HSE06 on r2SCAN geometries predicts that an O atom (bonded to 2 Ga and 1 Zn; 3.29 Å from the defect) at an O vacancy holding one H (charge -1; as H on metal; the missing O was bonded to 1 In, 1 Ga and 1 Zn; nearest metals Ga at 1.8 Å, Zn at 1.9 Å, In at 2.6 Å, Ga at 2.8 Å and Ga at 3.4 Å) in amorphous InGaZnO4 of low density (5.53 g/cm³) (remark: such values missed their lab check; a learned potential made the glass; metals trap two of the electrons, and in HSE06 such forms are almost never as stable as charge +1) has a NQCC C_Q for ¹⁷O of -4.95 MHz.

r2SCAN+rVV10 gives the reaction Cl* + H* → HCl(g) (recombinative desorption) at neighbouring atoms of two dimers in one row (Si-Cl and Si-H) on H-terminated Si0.5Ge0.5(001)-(2×1) apart from the reaction site, pseudomorphically strained to Si (−2.0%) (cell cross-section 2.36 nm² parallel to the surface) (remark: one random arrangement of the alloy; the saddle may be that of another motion) a zero-point energy difference between transition state and initial state of -0.07 eV.

r2SCAN-D4//ωB97X-D3(BJ) gives the gas-phase dissociative ionization e⁻ + Mo(CO)3(PMe3) → Mo(CO)3⁺ + PMe3 + 2 e⁻ (remark: not checked against measurements) a thermochemical threshold Eth(0 K) of 10.00 eV.

r2SCAN predicts that the 12 O atoms (those within 4 Å of the defect) at interstitial H (charge -1; as H on metal; nearest metals In at 2.0 Å, In at 2.0 Å, In at 2.3 Å, Zn at 3.0 Å and Zn at 3.0 Å) in non-crystalline In–Ga–Zn oxide with [In]:[Ga]:[Zn] = 4:2:3 (remark: not checked against measurements; a learned potential made the glass; usually not the lowest form at this charge; includes a lasting rearrangement of the glass; without the cell's charged background, about 0.2 eV higher per unit of positive charge) has a mean initial-state O 1s core-level shift (CLS) in binding energy vs. the same atoms without the defect of -0.16 eV.

RPBE//rev-vdW-DF2 predicts that CH2CHCCH adspecies on the Si-terminated (011) surface of PtSi (cell axes b < a < c) (remark: the same calculation in rev-vdW-DF2 missed its lab check on binding energies) has a harmonic-oscillator adsorption free energy at 10 Pa, 200 °C of -0.67 eV, a harmonic-oscillator adsorption free energy at 10 Pa, 300 °C of -0.38 eV and a harmonic-oscillator adsorption free energy at 10 Pa, 400 °C of -0.09 eV.

PBEsol on HSE06 geometries gives H_i-N_O in β-Ga2O3 (charge +1, spin 1/2, on the O site with 3 Ga at a mean 1.87 Å, about C1 symmetry, nucleus: N with 3 Ga at 1.87 to 1.96 Å, part of the defect and with the most spin) (remark: this charge is never the stable one) an isotropic hyperfine parameter A_iso of ¹⁴N of 25.4 MHz, a ¹⁴N dipolar HFCC A_dip (A∥ = A_iso + 2A_dip) of 37.2 MHz, a quadrupolar coupling constant CQ for nitrogen-14 of 3.42 MHz and a Voronoi spin population of the atom of 0.796 electrons.

r2SCAN gives a Ni_Zr center in m-ZrO2 a local magnetic moment on the Ni atom in charge state -2, within its PAW sphere of 1.67 μ_B and a local magnetic moment on the Ni atom in charge state -3, within its PAW sphere of 0.96 μ_B.

rev-vdW-DF2 predicts that O-for-S substitution in a freestanding 1T-phase ZrS2 monolayer (remark: not checked against measurements) has a charge-neutral formation energy with respect to O2 gas and α-sulfur of -2.52 eV.

PBE0-D3(BJ)//ωB97X-D3(BJ) predicts that gaseous VH4 (name: vanadium tetrahydride) (remark: not checked against measurements) has a vertical IP of 9.49 eV, an adiabatic ionization energy (rearranged cation) of 6.47 eV, an EA_vert of 2.18 eV, an EA (adiabatic) of 2.50 eV and an E(neutral) − E(anion) at the anion's equilibrium geometry of 2.70 eV.

B2GP-PLYP-D3(BJ)//ωB97X-D3(BJ) predicts that the gas-phase dissociative ionization e⁻ + TiCl3(OSiMe3) → TiCl3 + OSiMe3⁺ (rearranged) + 2 e⁻ (remark: not checked against measurements) has a thermochemical threshold Eth(0 K) of 11.01 eV.

CCSD(T)//ωB97X-D3(BJ) predicts that the BO⁺ + F + 2e⁻ channel in electron ionization of gaseous BOF (remark: not checked against measurements) has a thermochemical threshold Eth(0 K) of 19.86 eV.

r2SCAN predicts that diffusion of the Rh self-interstitial in bulk RhAl (remark: this method missed its lab check) has an activation barrier for migration of 0.55 eV.

PBEsol gives polar orthorhombic (Pca21) HfO2 with Ba on 3.12% of the cation sites and compensating vacancies on 1.56% of the O sites ((001) film at 0% biaxial strain, one quasi-random Hf31BaO63 cell, single domain, axis 1 the long one and 3 along the polarization as counted from fluorite) (remark: not checked against measurements) an effective thin-film piezoelectric coefficient d33,f (substrate-clamped, along the surface normal) of -3.70 pm/V.

r2SCAN with HSE06 band edges gives a Sb_S center in cubic CdS in No. 216 (under the most favourable growth conditions for the dopant, Δμ_Sb = -0.21 eV and Δμ_S = -1.61 eV relative to the elemental phases) (remark: an unsure finite-size correction; not checked against measurements) an energy of formation for net charge +5 with the electron chemical potential at the VBM of -0.03 eV, an energy of formation for net charge +4 with the electron chemical potential at the VBM of 0.12 eV and an energy of formation for net charge +3 with the electron chemical potential at the VBM of 0.04 eV.

r2SCAN+rVV10 gives a C atom (in C10H9Ru; bonded to H, 2 C and Ru; one of 8 alike) of the adsorbed product of the step RuCp2 → C10H9Ru* + H* (RuCp2 dissociates at a C-H bond of a ring) on Ru(0001)-(2×2) with 0.25 ML of O in hcp sites (adsorption density 0.99 nm⁻²) (remark: the product may have lower forms) a C–H bond length of 1.08 Å, a C-C bond distance of 1.43 Å, a C–Ru bond length of 2.18 Å and a perpendicular height above the outermost heavy atom of the adsorbate-free substrate of 4.3 Å.

transition-state theory on rev-vdW-DF2//r2SCAN+rVV10 gives the etch step (*Ge)2(*SiH)SiF + HF(g) → (*Ge)2SiF2 + *SiH2 (HF breaking the Si-Si dimer bond; Ge in place of two of the site's Si neighbours) on (2×1)-reconstructed Si(100) carrying one H on every dimer atom (simulation cell with a 1.18 nm² cross-section parallel to the surface) (remark: r2SCAN+rVV10 missed its lab check on barriers) a log10 of the pseudo-first-order rate constant in s⁻¹ per free site, from the gas at 1 Torr and 25 °C of -14.5, a log10 of the pseudo-first-order rate constant in s⁻¹ per free site, from the gas at 1 Torr and 250 °C of -6.9, a log10 of the pseudo-first-order rate constant in s⁻¹ per free site, from the gas at 1 Torr and 600 °C of -2.8, a common logarithm of the elementary-step rate constant in s⁻¹ at 25 °C, referenced to the adsorbed state of -9.9, a common logarithm of the elementary-step rate constant in s⁻¹ at 250 °C, referenced to the adsorbed state of -0.3 and a common logarithm of the elementary-step rate constant in s⁻¹ at 600 °C, referenced to the adsorbed state of 4.8.

PBEsol (partly with r2SCAN force constants) + T-matrix and Boltzmann transport gives an Au_Mg center in magnesium oxide (MgO) (q = -1, without phonon-carrier scattering) (remark: the same calculation in r2SCAN missed its lab check on dopants that give free carriers; the defect's scattering is probably a little low; may not be converged in the phonon mesh) a lattice thermal conductivity at 300 K for a defect concentration of 1 × 10¹⁷ cm⁻³ of 54.2 W/mK, a lattice thermal conductivity κL (300 K, 1e18 defects/cm³) of 53.9 W/mK, a phonon thermal conductivity at 300 K and a defect density of 1 × 10¹⁹ cm⁻³ of 51.0 W/mK, a 300 K lattice thermal conductivity at a defect density of 1E20 cm-3 of 36.6 W/mK and a lattice thermal conductivity κL (300 K, 1e21 defects/cm³) of 13.0 W/mK.

HSE06 on r2SCAN+rVV10 geometries gives wurtzite GaN with 8.33% La on the cation sublattice (zero external stress, single Ga44La4N48 SQS cell, concerted ferroelectric switching via layered hexagonal geometry) (remark: not checked against measurements) a ΔEsw (switching barrier) of 434.7 meV per formula unit.

PW6B95-D3(BJ)//ωB97X-D3(BJ) predicts that the reactant complex of the gas-phase reaction Al(CH3)3 + Si(OCH3)(OSiH3)3 → Al(CH3O)(CH3)2 + Si(CH3)(OSiH3)3 (singlet; second reactant: a molecular model of a methoxy group; surface modeled: silica) (remark: not checked against measurements) has a relative enthalpy at 298 K (vs. separated reactants) of -82.2 kJ mol⁻¹.

rev-vdW-DF2 gives B20 PdAl (remark: not checked against measurements; counts from a falsely ferromagnetic state of an element) a formation free energy at 200 °C including harmonic vibrational contributions of -0.891 eV/atom, a formation free energy at 300 °C including harmonic vibrational contributions of -0.888 eV/atom and a formation free energy at 400 °C including harmonic vibrational contributions of -0.885 eV/atom.

PBEsol ΔSCF on r2SCAN+rVV10 geometries predicts that a C atom (in C8H10O2Ru; bonded to 3 H and C; one of 2 alike) of reacted tricarbonyl(2,3-dimethylbutadiene)ruthenium (split into C8H10O2Ru (on Al and Ru) and CO (on Ru)) on pristine RuAl(110) (adsorption density 1.00 nm⁻²) (remark: its lab check passed, but had no case like this; other products may be lower; a charge-transfer final state, so the main line may lie higher) has a C 1s core-electron binding energy (CEBE) from EF on a scale anchored to one measured line of 284.66 eV.

r2SCAN+SOC + Boltzmann transport with a constant relaxation time gives monoclinic BaPd2Bi2 intermetallic in No. 11 (r²SCAN geometry, b < a < c setting) (remark: the same calculation in r2SCAN missed its lab check on Hall coefficients for a constant mean free path; without dispersion, so weakly bound layers or chains may lie too far apart; so anisotropic that a polycrystal's value can lie far from the mean) an ordinary ⟨RH⟩ (295 K, B → 0, orientation average) of 5.34 ×10⁻¹⁰ m³/C.

r2SCAN+rVV10 predicts that the reaction 1/2 Cl2(g) → Cl(surface) on Cl/Al(110) with 1.1 Cl atoms nm⁻² adsorbed on the originally clean surface (simulation cell with a 0.90 nm² cross-section parallel to the surface) (remark: this method missed its lab check) has a mean reaction energy between zero coverage and this coverage of -2.57 eV.

r2SCAN gives an O atom (bonded to 2 Ga and 1 Zn; 3.06 Å from the defect) at interstitial H (charge -1; as a hydroxyl; nearest metals Zn at 2.6 Å, Zn at 2.6 Å, Zn at 2.6 Å, Zn at 2.7 Å and Zn at 2.7 Å) in amorphous gallium zinc oxide with an atomic Ga:Zn ratio of 2:1 (remark: not checked against measurements; a learned potential made the glass; metals trap two of the electrons, and in HSE06 such forms are almost never as stable as charge +1; includes a lasting rearrangement of the glass; without the cell's charged background, about 0.2 eV higher per unit of positive charge; with the core hole its sign may differ) an O 1s binding energy shift in the initial-state approximation, relative to the O mean in the pristine film of -0.48 eV and an initial-state O 1s core-level binding energy shift relative to the same atom in the defect-free structure of 0.00 eV.

r2SCAN+rVV10//rev-vdW-DF2 predicts that a layer of adsorbed CN on silicon-terminated Mo5Si3 (110) (1.01 nm² of surface per periodic cell) (remark: not checked against measurements) has an average formation energy per adsorbate at a coverage of 1.0 nm⁻², relative to gas-phase CH4, NH3 and H2 of 2.22 eV, an average formation energy per adsorbate at a coverage of 3.0 nm⁻², relative to gas-phase CH4, NH3 and H2 of 2.31 eV, an average formation energy per adsorbate at a coverage of 5.0 nm⁻², relative to gas-phase CH4, NH3 and H2 of 2.66 eV, an average formation energy per adsorbate at a coverage of 6.0 nm⁻², relative to gas-phase CH4, NH3 and H2 of 2.78 eV and an average formation energy per adsorbate at a coverage of 7.0 nm⁻², relative to gas-phase CH4, NH3 and H2 of 2.87 eV.

PBE0-D3(BJ) on r2SCAN+rVV10 geometries predicts that one CO molecule in hydrogenated amorphous silicon carbonitride (SiCN:H) with 39% H (modelled as Si36N22C28H54) (remark: not checked against measurements; the glass is a bond-switching model; for the intact gas, which may also react with the glass) has an E(host + gas) − E(host) − E(free gas) at the most stable site (median of 5 cells) of -0.30 eV.

harmonic transition-state theory on rev-vdW-DF2 predicts that the elementary step RhCl(PF3)2* + Si* → Rh(PF3)2* + SiCl* on Rh(111) (remark: this method missed its lab check on barriers; the saddle is only one stage's, and another may be higher; DFT didn't follow the whole path) has a log10 of the forward rate constant in site⁻¹ s⁻¹ at 200 °C and unit coverages of 9.9, a log10 of the forward rate constant in site⁻¹ s⁻¹ at 300 °C and unit coverages of 10.4, a log10 of the forward rate constant in site⁻¹ s⁻¹ at 400 °C and unit coverages of 10.7 and a log10 of the reverse rate coefficient in s⁻¹ per surface site at 300 °C, for unit coverages of the reacting species of 8.6.

HISS predicts that interstitial H in amorphous In-Ga oxide (In:Ga = 1:5) (mean over sites) (remark: a learned potential made the glass; not checked against measurements; leaves out levels buried in the valence band, so may be too shallow; some of its traps are shallow in r2SCAN, and may ionise in a larger cell) has a filled Kohn-Sham defect level relative to the conduction band minimum (charge -1, as a hydroxyl beside two trapped electrons) of -2.23 eV.

PBE0-D3(BJ) predicts that the gas-phase reaction Zr(MeCp)(NMe2)3 → Zr(MeCp)H(NMe2)2 + MeN=CH2 (remark: not checked against measurements) has a ΔrH(298 K) of 187.9 kJ mol⁻¹ and a ΔS of reaction at T = 298 K and p = 1 bar of 168 J/(mol K).

r2SCAN predicts that an O atom (bonded to 2 In and 2 Zn; 3.80 Å from the defect) at an O vacancy holding two H (charge +2; as one H on metal and a hydroxyl; the missing O was bonded to 2 In and 2 Zn; nearest metals Zn at 1.9 Å, In at 2.2 Å, In at 2.2 Å, Zn at 2.6 Å and Zn at 3.5 Å) in non-crystalline In–Ga–Zn oxide with [In]:[Ga]:[Zn] = 2:1:1 (remark: such values missed their lab check; a learned potential made the glass) has a NQCC C_Q for ¹⁷O of 2.92 MHz and an EFG asymmetry parameter η of 0.35.

RPBE//rev-vdW-DF2 gives bond scission in MoO(OH)Cl2* to give MoOCl2* and OH* on a β-Mo2N(001) slab terminated by Mo and N atoms (remark: this method puts whole depositions too far uphill) a ΔE of reaction with adsorbates at infinite separation of 0.84 eV.

r2SCAN gives C_i-P_C in 4H-SiC (4H polytype, charge -1, C1 symmetry, local vibrational mode: the 2nd highest of 2) a mode frequency (harmonic) of 1024 cm-1, an ω_harm (¹²C → ¹³C at the defect's C) of 1013 cm-1 and a harmonic frequency with one ¹²C atom 1.47 Å from the defect's C replaced by ¹³C of 1009 cm-1.